First-principles data

Q: What does PET-OMat-S (machine-learned potential) give for CrIr2Co (Pmmn)?
A: The modulus of rigidity (Hill average) is 147.9 GPa, the aggregate Young's modulus Y (VRH) is 377.6 GPa, the ν_VRH is 0.276, the longitudinal wave velocity of the polycrystalline aggregate is 5.433 km s⁻¹, the v_t (polycrystal) is 3.021 km s⁻¹ and the Debye temperature derived from elastic moduli is 429.4 K.

Task: estimate the MACE-MPA-0 (machine-learned potential) result for tetragonal ordered In₀.₅Al₀.₅BP₂ (I-42m).
Answer: modulus of rigidity (Hill average) 33.67 GPa, aggregate Young's modulus Y (VRH) 88.47 GPa, elastic tensor component C11 96.37 GPa, elastic tensor component C12 58.60 GPa, elastic tensor component C13 67.58 GPa and elastic tensor component C33 157.2 GPa

Task: estimate the SevenNet-0+D3(BJ) (machine-learned potential) result for monoclinic ZrGeO₄ (C2/m).
Answer: modulus of rigidity (Hill average) 33.48 GPa, aggregate Young's modulus Y (VRH) 92.54 GPa, ν_VRH 0.382, longitudinal wave velocity of the polycrystalline aggregate 6.080 km s⁻¹, v_t (polycrystal) 2.656 km s⁻¹ and Debye temperature derived from elastic moduli 377.0 K

Task: estimate the SevenNet-0 (machine-learned potential) result for BaSrTe2O8 (P-3m1).
Answer: modulus of rigidity (Hill average) 10.56 GPa, aggregate Young's modulus Y (VRH) 29.08 GPa, elastic tensor component C11 55.15 GPa, elastic tensor component C12 36.09 GPa, elastic tensor component C13 27.01 GPa and elastic tensor component C33 62.54 GPa

Task: estimate the GGA-PBEsol result for trigonal barium hafnium vanadium oxide (BaHfV₂O₈) (P-3m1).
Answer: modulus of rigidity (Hill average) 28.35 GPa, aggregate Young's modulus Y (VRH) 74.98 GPa, elastic tensor component C11 131.6 GPa, elastic tensor component C12 68.01 GPa and elastic tensor component C13 37.76 GPa

Q: What does MACE-MPA-0 (machine-learned potential) give for orthorhombic Ba-Cu compound Ba₄Cu (Fdd2)?
A: The modulus of rigidity (Hill average) is 5.76 GPa, the aggregate Young's modulus Y (VRH) is 14.37 GPa, the ν_VRH is 0.248, the longitudinal wave velocity of the polycrystalline aggregate is 2.147 km s⁻¹, the v_t (polycrystal) is 1.244 km s⁻¹ and the Debye temperature derived from elastic moduli is 108.3 K.

Task: estimate the SevenNet-l3i5 (machine-learned potential) result for rhombohedral Sn₂Pb₅Se₂Te₅ (R3m).
Answer: modulus of rigidity (Hill average) 21.08 GPa, aggregate Young's modulus Y (VRH) 53.80 GPa, elastic tensor component C11 67.11 GPa, elastic tensor component C12 21.98 GPa, elastic tensor component C13 31.49 GPa and elastic tensor component C33 55.86 GPa

Task: estimate the PET-OMat-S (machine-learned potential) result for monoclinic Al₃Cu₂CoTiScLi (Pm).
Answer: modulus of rigidity (Hill average) 48.12 GPa, aggregate Young's modulus Y (VRH) 123.7 GPa, ν_VRH 0.285, longitudinal wave velocity of the polycrystalline aggregate 5.924 km s⁻¹, v_t (polycrystal) 3.247 km s⁻¹ and Debye temperature derived from elastic moduli 438.7 K

Task: estimate the PET-OMat-S+D3(BJ) (machine-learned potential) result for rhombohedral CaPS₃ (R-3).
Answer: modulus of rigidity (Hill average) 15.82 GPa, aggregate Young's modulus Y (VRH) 39.62 GPa, elastic tensor component C11 73.49 GPa, elastic tensor component C12 28.01 GPa, elastic tensor component C13 9.98 GPa and elastic tensor component C33 29.39 GPa

Task: estimate the PET-OMat-S (machine-learned potential) result for monoclinic SnAg₂SbS₄ (P2/m).
Answer: modulus of rigidity (Hill average) 19.31 GPa, aggregate Young's modulus Y (VRH) 52.71 GPa, ν_VRH 0.365, longitudinal wave velocity of the polycrystalline aggregate 3.984 km s⁻¹, v_t (polycrystal) 1.837 km s⁻¹ and Debye temperature derived from elastic moduli 222.6 K

Task: estimate the PET-OMAD-S (machine-learned potential) result for trigonal magnesium cadmium zinc telluride (MgCdZn₄Te₆) (P3m1).
Answer: modulus of rigidity (Hill average) 18.53 GPa, aggregate Young's modulus Y (VRH) 48.73 GPa, elastic tensor component C11 68.77 GPa, elastic tensor component C12 33.51 GPa, elastic tensor component C13 26.24 GPa and elastic tensor component C33 86.53 GPa

Task: estimate the r²SCAN result for BaScGeF (P4/nmm) (on the lattice of BaScSiF).
Answer: modulus of rigidity (Hill average) 23.28 GPa, aggregate Young's modulus Y (VRH) 59.48 GPa, elastic tensor component C11 93.51 GPa, elastic tensor component C12 22.72 GPa and elastic tensor component C13 33.22 GPa

Task: estimate the PET-OMat-S (machine-learned potential) result for hexagonal silver carbide (Ag₃C) (P6₃22).
Answer: modulus of rigidity (Hill average) 21.41 GPa, aggregate Young's modulus Y (VRH) 59.45 GPa, elastic tensor component C11 122.9 GPa, elastic tensor component C12 81.92 GPa, elastic tensor component C13 74.61 GPa and elastic tensor component C33 99.87 GPa

Task: estimate the GGA-PBEsol result for Ga3PAs2 (I-4m2).
Answer: modulus of rigidity (Hill average) 46.36 GPa, aggregate Young's modulus Y (VRH) 115.1 GPa, elastic tensor component C11 144.1 GPa, elastic tensor component C12 25.58 GPa and elastic tensor component C13 52.44 GPa

Task: estimate the r²SCAN+D3(BJ) result for rhombohedral SiBr₃ (R-3).
Answer: modulus of rigidity (Hill average) 4.67 GPa, aggregate Young's modulus Y (VRH) 11.64 GPa, elastic tensor component C11 16.84 GPa, elastic tensor component C12 4.08 GPa and elastic tensor component C13 2.25 GPa

Task: estimate the r²SCAN result for CuIn2BiSe2 (I-4m2).
Answer: modulus of rigidity (Hill average) 17.88 GPa, aggregate Young's modulus Y (VRH) 47.87 GPa, elastic tensor component C11 82.51 GPa, elastic tensor component C12 27.65 GPa, elastic tensor component C13 41.40 GPa and elastic tensor component C33 59.76 GPa